Computed values

At the GGA-PBEsol level, the (10-10) surface of HgBi2 in P-3m1 (3.9 Å film) shows a mean density of states in a window of roughly ±0.2 eV centred on E_F of 0.379 states/eV per atom.
At the HSE level, the (0001) surface of Fe2Al in P-3m1 (7.6 Å film) shows a mean density of states in a window of roughly ±0.2 eV centred on E_F of 0.276 states/eV per atom, a spin polarization near E_F of -15.77 % and a largest atomic spin magnetic moment of 2.933 Bohr magnetons.
At the HSE level, the CrNi₃Pt(100) surface in C2/m, #12 (19.0 Å film) shows a mean density of states in a window of roughly ±0.2 eV centred on E_F of 0.732 states/eV per atom.
At the GGA-PBEsol level, the Ni₈Si₂Zn(010) surface in Immm, #71 (9.3 Å film) shows a mean density of states in a window of roughly ±0.2 eV centred on E_F of 0.965 states/eV per atom.
At the HSE level, the Au₄Cu₄In(100) surface in I4/m, #87 (16.1 Å film) (remark: doubtful) shows a mean density of states in a window of roughly ±0.2 eV centred on E_F of 0.276 states/eV per atom.
At the GGA-PBEsol level, a (110)-oriented film of GaMg₄Zn (about 12 Å thick) (remark: doubtful) shows a mean density of states in a window of roughly ±0.2 eV centred on E_F of 0.492 states/eV per atom.
According to GGA-PBEsol, GaHf₂Zn₂ in Cmmm, #65 has a mean density of states in a window of roughly ±0.2 eV centred on E_F of 0.455 states/eV per atom.
At the r²SCAN+D3(BJ)-ATM level, Cu₂NbZr₃ in P4/mmm, #123 shows a mean density of states in a window of roughly ±0.2 eV centred on E_F of 1.170 states/eV per atom.
According to r²SCAN, a (0001)-oriented film of Ag₃Ga₂ (about 11 Å thick, with Al for the outermost Ga) (remark: doubtful: the cells may differ in a second way, such as a distortion that only some of them made, so their differences needn't come from the stated change) has a mean density of states in a window of roughly ±0.2 eV centred on E_F of 0.303 states/eV per atom.
According to optPBE-vdW, the Bi₄Sc₅Se(100) surface in I4/mmm, #139 (8.3 Å film) has a mean density of states in a window of roughly ±0.2 eV centred on E_F of 0.549 states/eV per atom.
According to GGA-PBEsol, the Ge₂La₂Pd(010) surface in C2/m, #12 (8.8 Å film) has a mean density of states in a window of roughly ±0.2 eV centred on E_F of 0.689 states/eV per atom.
According to r²SCAN, the (11-20) surface of Ti3AgTe6 in R-3 (6.6 Å film) has a mean density of states in a window of roughly ±0.2 eV centred on E_F of 0.813 states/eV per atom.
At the HSE level, the AgBPt₂(112̄0) surface in R3m, #160 (9.1 Å film) shows a mean density of states in a window of roughly ±0.2 eV centred on E_F of 0.241 states/eV per atom.
According to r²SCAN, the (110) surface of Cs2NbBr2I4 in C2/m (20.4 Å film) has a mean density of states in a window of roughly ±0.2 eV centred on E_F of 1.099 states/eV per atom.
At the r²SCAN+SOC level, the (110) surface of Hf4MoPd3 in P4/mmm (11.5 Å film) shows a mean density of states in a window of roughly ±0.2 eV centred on E_F of 0.918 states/eV per atom.
At the BLYP level, MgSc2Pd3 in P4/mmm shows a mean density of states in a window of roughly ±0.2 eV centred on E_F of 0.525 states/eV per atom.